First-principles data

We ran r2SCAN meta-GGA on AgCu2Al (space group Pmmn) and found that its calculated VBM–CBM gap is 0.00 eV.
We ran PET-OMat-S (machine-learned potential) on the (10-10) surface of MgPtSn (space group P-62m) (4.3 Å slab) (remark: doubtful) and found that its surface formation energy is 0.86 J/m2.
We ran WC on Pd substituting for Ni in NiCu3 (space group I4/mmm) (1 in 8) and found that its electronic density of states near the Fermi level (within about 0.4 eV) is 0.587 states/eV per atom.
When the (100) surface of TiTa2W2Mo4 (space group C2/m) (6.4 Å slab) is calculated with PET-OMAD-S (machine-learned potential), the surface formation energy is 3.29 J/m2.